DFT results

Within r2SCAN+rVV10//rev-vdW-DF2, the elementary step Al(CH₃CH(CH₂)CH₃)3F* → Al(CH₃CH(CH₂)CH₃)3* + F* over the Al–Rh-terminated (110) surface of RhAl (remark: this method puts whole depositions too far uphill) is found to have a ΔrE for separately adsorbed species of 0.63 eV.
Within rev-vdW-DF2, the reaction MoO2Br2* + H* → MoO2Br* + HBr* on Mo(111) (remark: this method puts whole depositions too far uphill) is found to have a ΔrE for separately adsorbed species of 1.90 eV.